DFT results

amorphous phase of InGaZnO4 (270 K/ps quench), O atom (bonded to 3 In and 1 Ga at 1.82 to 2.56 Å), defect-free, quenched sample 3; r²SCAN with semicore states (remark: such values missed their lab check; a learned potential made the glass); oxygen-17 quadrupolar coupling C_Q: -4.65 MHz